Calculated properties

[PBEsol] triclinic ordered Ba1.5Ca0.5WO3F4 [P1]: computed energy gap = 3.80 eV
[HSE06] monoclinic ZrPd6Au2 (100) [C2/m], 16.8 Å thin film: computed energy gap = 0.00 eV